{"formula": "Ni4PdO5", "sg": "No. 87", "xc": "r²SCAN linear response, Monte Carlo", "AFM transition temperature T_N from linear-response Jij [K]": 486}
{"formula": "RbCoO2", "sg": "No. 122", "case": "transition: Néel", "xc": "r²SCAN+U linear response, Monte Carlo", "AFM transition temperature T_N from linear-response Jij [K]": 716}
{"formula": "CuMnWS4", "sg": "No. 112", "case": "transition: Néel", "xc": "r²SCAN linear response, Monte Carlo", "AFM transition temperature T_N from linear-response Jij [K]": 165}
{"formula": "Ba3TiTc2O9", "sg": "P4/mmm", "xc": "r²SCAN linear response, Monte Carlo", "AFM transition temperature T_N from linear-response Jij [K]": 660}
{"formula": "CsMnHfAsS2", "sg": "No. 63", "case": "transition: Néel", "xc": "r²SCAN linear response, Monte Carlo", "AFM transition temperature T_N from linear-response Jij [K]": 374}
{"formula": "Sr3Fe2O5I2", "sg": "No. 139", "case": "transition: Néel", "xc": "r²SCAN linear response, Monte Carlo", "AFM transition temperature T_N from linear-response Jij [K]": 528}
{"formula": "SrLaCuCoO5", "sg": "Pmm2", "xc": "r²SCAN linear response, Monte Carlo", "AFM transition temperature T_N from linear-response Jij [K]": 593}
{"formula": "CsPdF3", "sg": "No. 221", "case": "transition: Néel", "xc": "r²SCAN linear response, Monte Carlo", "AFM transition temperature T_N from linear-response Jij [K]": 732}